Computed values

According to r²SCAN, WRu2Li in Fm-3m has a formation energy from the elements of -0.06 eV/atom. According to HSE, Pt2PdSn in P4/mmm has a formation energy from the elements of -0.61 eV/atom. At the r²SCAN level, double perovskite Ba2ScNbO6 shows a formation energy from the elements of -3.47 eV/atom. According to DFT-LDA, Zr3ON in R32 (remark: doubtful: it includes the strain energy of another functional's geometry) has a formation energy from the elements of -2.25 eV/atom. At the rev-vdW-DF2 level, BaSr3H4As4 in Imm2 shows a formation energy from the elements of -0.65 eV/atom. According to HSE, MoFeCoSi in F-43m has a formation energy from the elements of -0.01 eV/atom. According to N12, RbCsZnO2 in I4mm has a formation energy from the elements of -1.17 eV/atom. According to GGA-PBEsol, TiOsP in P-62m has a formation energy from the elements of -0.91 eV/atom.